Simulation summary

monoclinic WMoHf2O10 (Pm, no. 6) by PBEsol → mass density 5.457 g/cm³, mean nearest-neighbor separation 1.838 Å, cell parameter a 5.983 Å, unit-cell edge length b 3.507 Å, c-axis length 11.56 Å, lattice parameter β (conventional cell) 90.24 deg
tetragonal TiZrCa2O6 (I4/m, no. 87) by PBE → mass density 4.208 g/cm³, mean nearest-neighbor separation 2.080 Å, cell parameter a 5.557 Å, c-axis length 8.057 Å, mean nearest-neighbour (NN) distance of calcium for a coordination number of 12 2.820 Å
orthorhombic Al3In3P2As4 (C222, no. 21) by PBE → mass density 4.300 g/cm³, mean nearest-neighbor separation 2.497 Å, cell parameter a 5.867 Å, unit-cell edge length b 17.61 Å, c-axis length 5.885 Å, mean nearest-neighbour (NN) distance of aluminum for a coordination number of 4 2.470 Å
rhombohedral Cs6OBr3Cl (R-3c, no. 167) by PBEsol → mass density 4.053 g/cm³, mean nearest-neighbor separation 3.104 Å, cell parameter a 13.61 Å, c-axis length 16.69 Å, mean nearest-neighbour (NN) distance of chlorine for a coordination number of 6 3.393 Å, mean nearest-neighbour (NN) distance of bromine for a coordination number of 6 3.673 Å
rhombohedral AlIn2BO6 (R32, no. 155) by PBE → mass density 5.139 g/cm³, mean nearest-neighbor separation 1.674 Å, cell parameter a 5.115 Å, c-axis length 15.55 Å, mean nearest-neighbour (NN) distance of boron for a coordination number of 3 1.410 Å, mean nearest-neighbour (NN) distance of aluminum for a coordination number of 3 1.697 Å
rhombohedral Zr4Nd3LaO14 (R-3m, no. 166) by PBEsol → mass density 6.413 g/cm³, mean nearest-neighbor separation 2.144 Å, cell parameter a 7.510 Å, c-axis length 18.45 Å, mean nearest-neighbour (NN) distance of neodymium for a coordination number of 8 2.495 Å, mean nearest-neighbour (NN) distance of lanthanum for a coordination number of 8 2.516 Å
chalcopyrite GaAgTe2 by PBE → mass density 5.678 g/cm³, mean nearest-neighbor separation 2.711 Å, cell parameter a 6.407 Å, c-axis length 12.33 Å, mean nearest-neighbour (NN) distance of gallium for a coordination number of 4 2.680 Å; vs observed: density 6.05 g/cm³ (chalcopyrite, X-ray), a = 6.301, c = 11.96 Å (chalcopyrite, 298 K)
monoclinic InBi2SbSe6 (Cm, no. 8) by PBE+D3(BJ) → mass density 6.921 g/cm³, mean nearest-neighbor separation 2.793 Å, cell parameter a 18.91 Å, unit-cell edge length b 4.075 Å, c-axis length 7.078 Å, lattice parameter β (conventional cell) 97.02 deg
orthorhombic AlGaIn2Sb3As (Pmm2, no. 25) by LDA → mass density 5.420 g/cm³, mean nearest-neighbor separation 2.605 Å, cell parameter a 4.355 Å, unit-cell edge length b 8.762 Å, c-axis length 6.155 Å, mean nearest-neighbour (NN) distance of antimony for a coordination number of 4 2.710 Å
rhombohedral Al2InScO6 (R3, no. 146) by PBE → mass density 4.849 g/cm³, mean nearest-neighbor separation 1.983 Å, cell parameter a 5.170 Å, c-axis length 13.74 Å, mean nearest-neighbour (NN) distance of indium for a coordination number of 6 2.203 Å, mean nearest-neighbour (NN) distance of scandium for a coordination number of 6 2.121 Å
CaMgSi2O6 (R-3) by PBEsol → mass density 3.217 g/cm³, mean nearest-neighbor separation 1.855 Å, cell parameter a 4.809 Å, c-axis length 16.74 Å, mean nearest-neighbour (NN) distance of silicon for a coordination number of 3 1.771 Å; vs observed: CaMgSi2O6 (diopside, C2/c): density 3.3 g/cm³ (specific gravity)
monoclinic SnGeBiSb3Te8 (Cm, no. 8) by PBE+D3(BJ) → mass density 6.756 g/cm³, mean nearest-neighbor separation 2.992 Å, cell parameter a 27.44 Å, unit-cell edge length b 4.304 Å, c-axis length 7.468 Å, lattice parameter β (conventional cell) 95.32 deg
hexagonal ordered AlAs0.75P0.25 (P6_3mc, no. 186) by PBEsol → mass density 3.390 g/cm³, mean nearest-neighbor separation 2.405 Å, cell parameter a 7.942 Å, c-axis length 6.523 Å, mean nearest-neighbour (NN) distance of arsenic for a coordination number of 4 2.455 Å, mean nearest-neighbour (NN) distance of phosphorus for a coordination number of 4 2.381 Å
monoclinic ordered BaI1.25Cl0.75 (Pm, no. 6) by LDA → mass density 5.144 g/cm³, mean nearest-neighbor separation 3.185 Å, cell parameter a 8.379 Å, unit-cell edge length b 4.952 Å, c-axis length 10.11 Å, lattice parameter β (conventional cell) 96.80 deg
Zr2Mo3WN6 (Cm) by r2SCAN → mass density 9.459 g/cm³, mean nearest-neighbor separation 2.178 Å, cell parameter a 15.11 Å, unit-cell edge length b 2.965 Å, c-axis length 5.785 Å, lattice parameter β (conventional cell) 90.21 deg
tetragonal HfZrBa2O6 (P4/mmm, no. 123) by r2SCAN → mass density 7.254 g/cm³, mean nearest-neighbor separation 2.259 Å, mean nearest-neighbour (NN) distance of hafnium for a coordination number of 5 2.082 Å
monoclinic Ga2InAlAs4 (Pm, no. 6) by PBEsol → mass density 5.009 g/cm³, mean nearest-neighbor separation 2.473 Å, mean nearest-neighbour (NN) distance of indium for a coordination number of 4 2.586 Å, mean nearest-neighbour (NN) distance of aluminum for a coordination number of 4 2.468 Å
MoO3 (P4/nmm) by PBEsol → mass density 4.270 g/cm³, mean nearest-neighbor separation 1.792 Å, cell parameter a 5.248 Å, c-axis length 4.064 Å, mean nearest-neighbour (NN) distance of molybdenum for a coordination number of 6 1.935 Å; vs observed: MoO3 (Pnma): density 4.7 g/cm³ (298 K)
monoclinic TiP2O7 (P2_1, no. 4) by PBE → mass density 2.703 g/cm³, mean nearest-neighbor separation 1.578 Å, cell parameter a 4.920 Å, unit-cell edge length b 8.163 Å, c-axis length 7.021 Å, lattice parameter β (conventional cell) 104.9 deg; vs observed: TiP2O7 (cubic, Pa-3): density 3.106 g/cm³ (x-ray data)
orthorhombic ordered Ga0.5Al0.5P (Pmn2_1, no. 31) by PBEsol → mass density 3.247 g/cm³, mean nearest-neighbor separation 2.359 Å, cell parameter a 3.858 Å, unit-cell edge length b 7.720 Å, c-axis length 5.450 Å, mean nearest-neighbour (NN) distance of phosphorus for a coordination number of 4 2.362 Å
L10 AuPd (P4/mmm, no. 123) by r2SCAN → mass density 15.59 g/cm³, mean nearest-neighbor separation 2.831 Å, mean nearest-neighbour (NN) distance of gold for a coordination number of 12 2.838 Å, mean nearest-neighbour (NN) distance of palladium for a coordination number of 12 2.838 Å
WHf2MoS5Se3 (Pm) by PBE+D3(BJ) → mass density 7.101 g/cm³, mean nearest-neighbor separation 2.483 Å, cell parameter a 5.897 Å, unit-cell edge length b 3.340 Å, c-axis length 12.28 Å, lattice parameter β (conventional cell) 91.14 deg
rhombohedral GaScO3 (R32, no. 155) by PBEsol → mass density 5.058 g/cm³, mean nearest-neighbor separation 1.994 Å, cell parameter a 5.154 Å, c-axis length 13.93 Å, mean nearest-neighbour (NN) distance of gallium for a coordination number of 6 2.027 Å
orthorhombic Ti2N2S (Cmc2_1, no. 36) by PBE → mass density 2.792 g/cm³, mean nearest-neighbor separation 1.985 Å, cell parameter a 11.48 Å, unit-cell edge length b 5.996 Å, c-axis length 5.386 Å, mean nearest-neighbour (NN) distance of sulfur for a coordination number of 2 2.293 Å
monoclinic NiFe2C (Cc, no. 9) by PBEsol → mass density 7.948 g/cm³, mean nearest-neighbor separation 1.868 Å, cell parameter a 7.861 Å, unit-cell edge length b 4.512 Å, c-axis length 5.087 Å, lattice parameter β (conventional cell) 122.3 deg
cubic Au3AgMg4 (Im-3m, no. 229) by PBEsol → mass density 9.546 g/cm³, mean nearest-neighbor separation 2.822 Å, cell parameter a 6.518 Å, mean nearest-neighbour (NN) distance of gold for a coordination number of 8 2.822 Å, mean nearest-neighbour (NN) distance of silver for a coordination number of 8 2.822 Å
orthorhombic GaIn3P2Sb2 (Fmm2, no. 42) by PBEsol → mass density 5.288 g/cm³, mean nearest-neighbor separation 2.534 Å, cell parameter a 8.561 Å, unit-cell edge length b 8.645 Å, c-axis length 12.21 Å, mean nearest-neighbour (NN) distance of gallium for a coordination number of 4 2.516 Å
monoclinic ordered As2Se0.5S2.5 (Cm, no. 8) by PBE+D3(BJ) → mass density 4.285 g/cm³, mean nearest-neighbor separation 2.403 Å, cell parameter a 12.96 Å, unit-cell edge length b 3.605 Å, c-axis length 8.986 Å, lattice parameter β (conventional cell) 95.64 deg
orthorhombic Ca2Cd2AsPCl2 (Pmm2, no. 25) by PBE → mass density 3.506 g/cm³, mean nearest-neighbor separation 2.682 Å, mean nearest-neighbour (NN) distance of arsenic for a coordination number of 5 2.852 Å, mean nearest-neighbour (NN) distance of phosphorus for a coordination number of 5 2.798 Å
tetragonal Pd3Co5N2 (I4/mmm, no. 139) by PBE → mass density 9.250 g/cm³, mean nearest-neighbor separation 2.075 Å, cell parameter a 5.382 Å, c-axis length 7.958 Å, mean nearest-neighbour (NN) distance of cobalt for a coordination number of 2 1.901 Å, mean nearest-neighbour (NN) distance of palladium for a coordination number of 2 2.492 Å
monoclinic Ga4In6P6Sb3As (Pm, no. 6) by PBE → mass density 4.850 g/cm³, mean nearest-neighbor separation 2.548 Å, cell parameter a 7.370 Å, unit-cell edge length b 4.252 Å, c-axis length 17.58 Å, lattice parameter β (conventional cell) 98.01 deg
orthorhombic WMo2O9 (Cmmm, no. 65) by PBE → mass density 4.720 g/cm³, mean nearest-neighbor separation 1.911 Å, cell parameter a 7.428 Å, unit-cell edge length b 12.89 Å, c-axis length 3.820 Å, mean nearest-neighbour (NN) distance of tungsten for a coordination number of 6 1.914 Å